Simulation summary

With HSE06 hybrid DFT, we obtain for the mercury indium fluoride Hg₂InF₅ (space group C2/m) a total magnetic moment per atom of 0.0 μB per atom.
With HSE06 hybrid DFT, we obtain for Cd₂GeO₆Ti (space group R3̄) a total magnetic moment per atom of 0.0 μB per atom.
With r2SCAN meta-GGA, we obtain for cubic sodium selenoantimonate (space group I4̄3m) a total magnetic moment per atom of 0.0 μB per atom.
With DFT (PBE), we obtain for TmCuSn (space group F-43m) (remark: 4f moments left out) a total magnetic moment per atom of 0.0 μB per atom.